DFT results

Formula & System & Method & Remark & Result \\
\hline
free-standing (111) slab of polar orthorhombic (Pca21) ZrO$_{2}$ with 5 cation layers & c as the polar axis, uptake of 2 H$_{2}$O per surface in a 46 Å² cell & r2SCAN+rVV10 & not checked against measurements; it may have no barrier to the lower form; only metastable & average metal–oxygen bond distance for O bonded to 3 cations at the positively poled surface 2.16 Å; mean QTAIM charge of O with 3 nearest-neighbour cations at the polarisation's positive face -1.34 e; average metal–oxygen bond distance for O bonded to 4 cations at the positively poled surface 2.23 Å; mean QTAIM charge of O with 4 nearest-neighbour cations at the polarisation's positive face -1.36 e; mean bond distance of OH with 1 neighboring cation at the surface with positive polarization charge 2.02 Å; average Bader charge of OH coordinated to 1 cation on the positively polarized surface -0.66 e \\
unsupported 2-cation-layer Hf$_{0.5}$Zr$_{0.5}$O$_{2}$ (101) slab cleaved from the tetragonal P42/nmc phase & clean slab, Hf and Zr on alternating planes, indexed to a 3.6 × 3.6 × 5.2 Å bulk cell & r2SCAN+rVV10 & not checked against measurements & mean bond length of oxygen with 3 cation neighbours on the face of higher vacuum level E$_{vac}$ 2.22 Å; average partial charge (Bader) of O with cation coordination number 3 at the higher-vacuum-level termination -1.35 e; mean bond length of oxygen with 4 cation neighbours on the face of higher vacuum level E$_{vac}$ 2.18 Å; average partial charge (Bader) of O with cation coordination number 4 at the higher-vacuum-level termination -1.32 e \\
a free-standing (011) film of 5 cation layers cut from polar orthorhombic (Pmn21) HfO2 & indexed on a 3.4 × 5.1 × 3.8 Å cell, with 4 H2O taken up on each face per 43 Å² cell, faces named by its polarization as cut & r2SCAN+rVV10 & not checked against measurements; the film left that phase as it relaxed, and what it became depends on the search & average metal–oxygen bond distance for O bonded to 3 cations at the positively poled surface 2.11 Å; mean QTAIM charge of O with 3 nearest-neighbour cations at the polarisation's positive face -1.31 e; average metal–oxygen bond distance for O bonded to 4 cations at the positively poled surface 2.18 Å; mean QTAIM charge of O with 4 nearest-neighbour cations at the polarisation's positive face -1.35 e; mean bond distance of OH with 1 neighboring cation at the surface with positive polarization charge 2.12 Å; average Bader charge of OH coordinated to 1 cation on the positively polarized surface -0.70 e \\